DFT results

crystal	system	theory	remark	co-adsorption energy of both molecules before reaction (negative if bound) [eV]	reaction energy (from the separated reactants to the separated products) [eV]	reaction energy (from the separated reactants to the adsorbed products, before desorption) [eV]	desorption energy of both gaseous products [eV]
low-cristobalite SiO₂(101) carrying 4.9 single silanol (≡Si–OH) sites per nm²	etch step (*O)3Si(NH2) + HF(g) + H2O(g) → (*O)3SiF + H2O(g) + NH3(g) (HF replacing NH2, with H2O as the proton's relay), supercell cross-section 1.63 nm²	HSE06-D3(BJ)//r²SCAN+rVV10 with a ωB97M-V cluster correction	not checked against measurements	-1.22	-0.58	-1.77	1.19